[r²SCAN] am-InGaZnO4, O atom (bonded to 1 In and 2 Zn; 3.01 Å from the defect) at an O vacancy (charge 0; the missing O was bonded to 2 In, 1 Ga and 1 Zn; nearest metals Ga at 1.4 Å, In at 2.0 Å, Zn at 2.5 Å, In at 2.7 Å and Zn at 3.2 Å) (remark: such values missed their lab check; a learned potential made the glass; the sign means little, as η is near 1): quadrupole coupling C_Q of ¹⁷O = 4.33 MHz, field-gradient asymmetry η = 0.93